Calculated properties

When an ordered monolayer of the thiol C12H26S (R-SH → RS* + ½ H2, R = dodecyl) on clean θ-TaN(0001) slab terminated in Ta (molecular coverage 4.48 nm⁻², 1 per periodic cell) is calculated with rev-vdW-DF2 (remark: not checked against measurements; the uncoated surface has a lower, rebuilt form), the reaction energy per molecule (from the uncoated surface and the gas, negative if favourable) is -3.92 eV and the reaction energy per area (from the uncoated surface and the gas, negative if favourable) is -17.6 eV/nm².
When an ordered monolayer of the phosphonic acid C11H25O3P (R-PO(OH)2 → RPO3H* + ½ H2, R = undecyl) on clean Ta(110) (molecular coverage 4.35 nm⁻², 1 per periodic cell) is calculated with r²SCAN+rVV10 on rev-vdW-DF2 geometries (remark: not checked against measurements), the reaction energy per molecule (from the uncoated surface and the gas, negative if favourable) is -4.11 eV and the work function of the uncoated surface is 5.01 eV.
When an ordered monolayer of the thiol C6H5F9S (R-SH → RS* + ½ H2, R = 1H,1H,2H,2H-perfluorohexyl) on bare Pt(111) (3.75 molecules per nm², 1 per cell) is calculated with BEEF-vdW on rev-vdW-DF2 geometries (remark: not checked against measurements), the reaction energy per molecule (from the uncoated surface and the gas, negative if favourable) is -1.54 eV and the work function of the uncoated surface is 5.91 eV.
We ran BEEF-vdW on rev-vdW-DF2 geometries on an ordered monolayer of the amine C18H39N (R-NH2 → RNH2*, R = octadecyl) on clean β-Ga2O3(010) slab (molecular coverage 4.37 nm⁻², 3 per periodic cell) (remark: not checked against measurements; the uncoated surface has a lower, rebuilt form; includes a rearrangement of the surface) and found that its reaction energy per molecule (from the uncoated surface and the gas, negative if favourable) is -2.38 eV.
We ran BEEF-vdW on rev-vdW-DF2 geometries on an ordered monolayer of the phosphonic acid C18H39O3P (R-PO(OH)2 → RPO3H* + ½ H2, R = octadecyl) on adsorbate-free TiN(100) (molecular coverage 3.74 nm⁻², 1 per periodic cell) (remark: not checked against measurements) and found that its reaction energy per molecule (from the uncoated surface and the gas, negative if favourable) is -3.83 eV and its work function of the uncoated surface is 3.15 eV.
When an ordered monolayer of the amine C6H7N (R-NH2 → RNH2*, R = phenyl) on bare tetragonal SrTiO3(001), SrO-ended (molecular coverage 2.2 nm⁻², 2 per periodic cell) is calculated with BEEF-vdW on rev-vdW-DF2 geometries (remark: not checked against measurements; protons moved, so the layer isn't quite the equation's product), the reaction energy per molecule (from the uncoated surface and the gas, negative if favourable) is -0.97 eV.
When an ordered monolayer of the thiol C6H6S (R-SH → RS* + H*, R = phenyl, H* on a surface anion) on uncoated wurtzite-phase ZnO (10-10) (molecular coverage 2.98 nm⁻², 1 per periodic cell) is calculated with r²SCAN+rVV10 on rev-vdW-DF2 geometries (remark: not checked against measurements), the reaction energy per molecule (from the uncoated surface and the gas, negative if favourable) is -2.47 eV.
We ran r²SCAN+rVV10 on rev-vdW-DF2 geometries on an ordered monolayer of the carboxylic acid C12H24O3 (R-COOH → RCOO* + H*, R = 11-hydroxyundecyl, H* on a surface anion) on bare AlN(10-10) (4.32 molecules per nm², 2 per cell) (remark: not checked against measurements) and found that its reaction energy per molecule (from the uncoated surface and the gas, negative if favourable) is -5.24 eV.
We ran r²SCAN+rVV10 on rev-vdW-DF2 geometries on an ordered monolayer of the phosphonic acid C8H19O3P (R-PO(OH)2 → RPO3H* + ½ H2, R = octyl) on clean Al(111) (molecular coverage 4.84 nm⁻², 1 per periodic cell) (remark: not checked against measurements; a thicker slab binds a little more weakly) and found that its reaction energy per molecule (from the uncoated surface and the gas, negative if favourable) is -3.08 eV.
When an ordered monolayer of the carboxylic acid C8H8O2 (R-COOH → RCOO* + H*, R = benzyl, H* on a surface anion) on pristine m-HfO2(001) (molecular coverage 2.53 nm⁻², 2 per periodic cell) is calculated with rev-vdW-DF2 (remark: not checked against measurements; the surface may rebuild to a lower form; includes a rearrangement of the surface), the reaction energy per molecule (from the uncoated surface and the gas, negative if favourable) is -3.06 eV and the reaction energy per area (from the uncoated surface and the gas, negative if favourable) is -7.7 eV/nm².
We ran optB88-vdW on rev-vdW-DF2 geometries on an ordered monolayer of the alcohol C18H38O (R-OH → RO* + ½ H2, R = octadecyl) on adsorbate-free NiAl(110) (molecular coverage 3.46 nm⁻², 2 per periodic cell) (remark: not checked against measurements) and found that its reaction energy per molecule (from the uncoated surface and the gas, negative if favourable) is -3.01 eV.
When an ordered monolayer of the phosphonic acid C10H6F17O3P (R-PO(OH)2 → RPO3H* + H*, R = 1H,1H,2H,2H-perfluorodecyl, H* on a surface anion) on bare rutile TiO2(110) (molecular coverage 3.49 nm⁻², 2 per periodic cell) is calculated with rev-vdW-DF2 (remark: not checked against measurements; sensitive to the slab's thickness), the reaction energy per molecule (from the uncoated surface and the gas, negative if favourable) is -2.77 eV and the reaction energy per area (from the uncoated surface and the gas, negative if favourable) is -9.6 eV/nm².
We ran optB88-vdW on rev-vdW-DF2 geometries on an ordered monolayer of the carboxylic acid C13H26O2 (R-COOH → RCOO* + H*, R = dodecyl, H* on a surface anion) on bare rutile GeO2(110) (molecular coverage 3.74 nm⁻², 2 per periodic cell) (remark: not checked against measurements; sensitive to the slab's thickness) and found that its reaction energy per molecule (from the uncoated surface and the gas, negative if favourable) is -3.38 eV.
We ran r²SCAN+rVV10 on rev-vdW-DF2 geometries on an ordered monolayer of the carboxylic acid C12H25NO2 (R-COOH → RCOO* + ½ H2, R = 11-aminoundecyl) on clean Cu(100) (molecular coverage 4.51 nm⁻², 2 per periodic cell) (remark: not checked against measurements) and found that its reaction energy per molecule (from the uncoated surface and the gas, negative if favourable) is -2.14 eV and its work function of the uncoated surface is 4.65 eV.
When an ordered monolayer of the carboxylic acid C13H23F3O2 (R-COOH → RCOO* + ½ H2, R = 12,12,12-trifluorododecyl) on clean Au(111) (molecular coverage 3.43 nm⁻², 1 per periodic cell) is calculated with r²SCAN+rVV10 on rev-vdW-DF2 geometries (remark: not checked against measurements; without the herringbone reconstruction), the reaction energy per molecule (from the uncoated surface and the gas, negative if favourable) is -0.77 eV and the work function of the uncoated surface is 5.26 eV.
When an ordered monolayer of the thiol C10H5F17S (R-SH → RS* + ½ H2, R = 1H,1H,2H,2H-perfluorodecyl) on clean Ni(111) (molecular coverage 3.21 nm⁻², 1 per periodic cell) is calculated with r²SCAN+rVV10 on rev-vdW-DF2 geometries (remark: not checked against measurements), the reaction energy per molecule (from the uncoated surface and the gas, negative if favourable) is -2.77 eV and the work function of the uncoated surface is 5.02 eV.